Computed values

Calculations on K3NaO10S4 [Pm] with DFT (r2SCAN) (remark: doubtful) yield a harmonic mean of the directional hole effective masses of 8.133 m_e.
Calculations on FH2Na2Rb [I4/mmm] with DFT (r2SCAN) yield a harmonic mean of the directional hole effective masses of 1.729 m_e.
Calculations on GeLi2N2O2Zr [Pmm2] with TASK (remark: doubtful) yield a harmonic mean of the directional hole effective masses of 0.815 m_e.
With DFT (LDA), we obtain for As2BaMg2O8 [R-3] a harmonic mean of the directional hole effective masses of 1.871 m_e.
Calculations on Br2Cl2MgRb2 [I4/mmm] with DFT (PBEsol) yield a harmonic mean of the directional hole effective masses of 1.818 m_e, an arithmetic mean of the Voigt and Reuss shear moduli of 9.78 GPa, a VRH-averaged elastic modulus E of 25.36 GPa, a C11 of 42.34 GPa and a C12 of 13.00 GPa.
Calculations on CdMg2Se2Te [P21] with DFT (PBEsol) yield a harmonic mean of the directional hole effective masses of 0.402 m_e, an arithmetic mean of the Voigt and Reuss shear moduli of 13.44 GPa, a VRH-averaged elastic modulus E of 36.63 GPa, a frequency of the highest optical mode at Γ in the computed cell of 282.0 cm^-1, an E_mix (ref. Mg2CdTe3 and Mg2CdSe3, both Cmc21) of 10.53 meV per atom and a Poisson's ratio (Voigt–Reuss–Hill average) of 0.363.
With r²SCAN+SOC, we obtain for half-Heusler GeIrNb a harmonic mean of the directional hole effective masses of 0.990 m_e.
Calculations on MgGe3S2Se2 [R-3m] with SOGGA yield a harmonic mean of the directional hole effective masses of 0.242 m_e.